{"compound": "CuYCaSi", "space_group": "F-43m, No. 216", "method": "PBEsol+SOC", "density of states within about 0.2 eV of the Fermi level [states/eV per atom]": 0.423, "mean Fermi velocity [10⁵ m/s]": 4.248}